C6H4B2N2SeCl6 in C2/c, monoclinic, Se-on-Cl antisite (SeCl); the study of a defect (r2SCAN+rVV10, against HSE06's band edges); defect formation energy E_f (EF at midgap, most favorable chemical potentials): 1.90 eV
ZnBeO2 in I-42d, tetragonal; r2SCAN; bulk modulus K: 183 GPa
LaAgF4 in P4/mmm, tetragonal; r2SCAN; bulk modulus K: 74 GPa
(11-20)-oriented Cu2ZrSn surface in P6_3/mmc, hexagonal; PET-MAD; MLIP molecular adsorption energy of H2O (MLIP-relaxed structures): -1.06 eV
(332)-oriented Zr4ZnSi surface in P4/mcc, tetragonal; r2SCAN; work function: 3.86 eV
Zr2Cu2In in P42/mnm, (211) surface; r2SCAN; work function: 3.91 eV
Ca2PtCu in P2_1/m, monoclinic; r2SCAN; theoretical density: 6.09 g/cc; energy above the convex hull of competing phases: 9 meV atom⁻¹; atomization energy per atom: 4.06 eV atom⁻¹; density of states at the Fermi energy: 0.33 per eV per atom
SrGeSe2 in Pmc2_1, orthorhombic; DD-RSH-CAM with spin-orbit coupling; calculated bandgap difference (lowest direct − fundamental, DD-RSH-CAM): 0.03 eV
(10-11)-oriented Ca2Rh3Si surface in R-3m, rhombohedral; r2SCAN; surface energy per unit area: 1.29 J m-2
KCaSb in P4/nmm, tetragonal, elements: metals; r2SCAN; formation energy of the most stable exchange antisite pair: 1.60 eV
Ca2Pd3 in Immm, orthorhombic; r2SCAN; shear modulus of elasticity: 28 GPa; tensile modulus: 74 GPa
Fe6CoGe in R-3m; r2SCAN; maximum local magnetic moment: 2.86 μB; magnetization: 2.12 T; absolute value of the spin polarization at EF: 22 %; magnetic energy difference ΔE = E_other − EFM (lowest-energy other order): 161 meV per magnetic atom
Tb2RuGe2 in C2/m, monoclinic; r2SCAN; bulk modulus K: 103 GPa
Al35SiAs18P18 in Pm, monoclinic; r2SCANh; theoretical density: 3.09 g/cc; energy above the convex hull of competing phases: 24 meV atom⁻¹
Pb8Sn7IrTe16 in Cm, monoclinic; r2SCAN+rVV10; E_form: -0.30 eV atom⁻¹
Ca3Cu4Ge4 in Immm; r2SCAN+rVV10, harmonic; lowest zone-centre optical mode frequency calculated with r2SCAN (negative if imaginary): 61 cm^-1; highest Γ-point phonon frequency without LO-TO splitting (r2SCAN): 263 cm^-1; lowest wavenumber of the cell-doubling phonons calculated with r2SCAN (negative if imaginary): 34 cm^-1; largest-magnitude imaginary frequency in the r2SCAN phonon spectrum (shown as negative, 0 if none): 0 cm^-1; upper limit of the r2SCAN phonon spectrum: 263 cm^-1; r²SCAN mean phonon frequency: 156 cm^-1